Computed values

With PBEsol with a finer k-mesh on r²SCAN+rVV10 geometries, we obtain for a shorted capacitor of polar (Pca21) Hf0.5Zr0.5O2 (001) between Ti-ended TiN(111) electrodes (8 cation planes thick, ordered alloy, rock-salt TiN strained to fit the film, single domain, polarization counted from cubic fluorite, with Ge in place of all the outermost cations at its top interface) (remark: not checked against measurements; an interface reacted) an energy difference between the polarities (polarized up minus down) of -0.87 J/m².

Calculations on an orthorhombic (Pca2_1) ZrO₂(001) ferroelectric capacitor with Mo(110) electrodes at zero bias (8 cation planes thick, bcc Mo strained to fit the film, abrupt single-domain model, polarization counted from cubic fluorite, with 1 O removed for each outermost cation at its top interface) with PBEsol with a finer k-mesh on r²SCAN+rVV10 geometries (remark: not checked against measurements; an energy is sensitive to the k-mesh) yield an energy difference between the polarities (polarized up minus down) of 0.19 J/m².

Calculations on a shorted capacitor of tetragonal (P4mm) PbTiO3 (001) between VN(001) electrodes (16 cation planes thick, ending in TiO2 below and PbO above, rock-salt VN strained to fit the film, abrupt single-domain model) with LDA on r²SCAN+rVV10 geometries (remark: not checked against measurements; the electrode is strained by up to 5.3%) yield an energy difference between the polarities (polarized up minus down) of 0.40 J/m².

With PBEsol with a finer k-mesh on r²SCAN+rVV10 geometries, we obtain for an orthorhombic (Pca2_1) Hf₀.₅Zr₀.₅O₂(111) ferroelectric capacitor with Ru(0001) electrodes at zero bias (6 cation planes thick, ordered alloy, hcp Ru strained to fit the film, abrupt single-domain model, polarization counted from cubic fluorite, with Ta in place of the metal of the electrode's first plane at its top interface) (remark: not checked against measurements; an electrode reconstructed) an energy difference between the polarities (polarized up minus down) of 0.16 J/m².

With PBEsol with a finer k-mesh on r²SCAN+rVV10 geometries, we obtain for a short-circuited Ir(111)/Hf₀.₅Zr₀.₅O₂(111)/Ir(111) capacitor with the film in the ferroelectric Pca2_1 phase (6 cation planes thick, ordered alloy, fcc Ir strained to fit the film, abrupt single-domain model, polarization counted from cubic fluorite, with 1 O added for each outermost cation at its top interface) (remark: not checked against measurements) an energy difference between the polarities (polarized up minus down) of -1.05 J/m².

Calculations on an orthorhombic (Pca2_1) Hf₀.₅Zr₀.₅O₂(001) ferroelectric capacitor with W(110) electrodes at zero bias (8 cation planes thick, ordered alloy, bcc W strained to the oxide's in-plane lattice, abrupt single-domain model, P relative to fluorite (cubic), top W electrode with its interface plane replaced by Ru) with spin-polarized r²SCAN+rVV10 on geometries relaxed without spin (remark: not checked against measurements; an electrode reconstructed) yield an energy difference between the polarities (polarized up minus down) of -0.57 J/m².

With spin-polarized r²SCAN+rVV10 on geometries relaxed without spin, we obtain for a shorted capacitor of polar (Pca21) HfO2 (001) between Ti-ended TiN(111) electrodes (8 cation planes thick, rock-salt TiN strained to fit the film, abrupt single-domain model, polarization counted from cubic fluorite, with 1/2 O added and 1/2 H added for each outermost cation at its top interface) (remark: not checked against measurements) an energy difference between the polarities (polarized up minus down) of -0.32 J/m².